bixbyite In$_2$O$_3$(111) ALD starting surface with 3.4 bridging hydroxyls (OH) per nm², reaction OH* + MeSO3H → O3SMe* + H2O (surface group's replacement), surface supercell of 1.78 nm² | ωB97M-V//r2SCAN+rVV10 (remark: not checked against measurements; a barrierless path may exist; a higher saddle may lie on the way; a lower path may exist; the product isn't quite the equation's; the saddle covers only a later part of the step; the saddle covers only part of the step) | reverse barrier (from the adsorbed products) 0.36 eV
amorphous In-Ga-Zn oxide (In:Ga:Zn = 1:3:2), In atom (neighbours O at 2.10, 2.19, 2.20 and 2.51 Å; nearest metal Zn at 2.97 Å; 2.39 Å from the defect) with the most spin in its sphere at an O vacancy holding one H (charge 0; as H on metal; the missing O was bonded to 1 In and 2 Ga; nearest metals Ga at 1.8 Å, Ga at 2.0 Å, In at 2.4 Å, Zn at 3.3 Å and In at 3.6 Å) | DFT (r2SCAN) (remark: a learned potential made the glass; this form is never the stable one in HSE06) | net s spin on the atom (in its PAW sphere) 0.198 electrons | net p spin on the atom (in its PAW sphere) 0.076 electrons | net d spin on the atom (in its PAW sphere) 0.005 electrons
amorphous indium gallium zinc oxide with an atomic ratio of In:Ga:Zn = 3:2:1, O atom (bonded to 1 In and 2 Ga at 1.89 to 2.14 Å), defect-free quenched configuration #3 | HSE06 on r2SCAN geometries (remark: such values missed their lab check; a learned potential made the glass) | quadrupole coupling C_Q of ¹⁷O 4.45 MHz
the reaction NH3* → NH2* + H* on Ru/Si-terminated CsCl-type RuSi(110) precovered with 6.2 N per nm², 0.97 nm² cell | harmonic transition-state theory on r2SCAN+rVV10//rev-vdW-DF2 (remark: the same calculation in rev-vdW-DF2 missed its lab check on clean surfaces' barriers; the surface itself rearranges) | log10 of the forward rate constant in s⁻¹ (200 °C) -1.9 | log10 of the forward rate constant in s⁻¹ (300 °C) 0.8 | log10 of the forward rate constant in s⁻¹ (400 °C) 2.6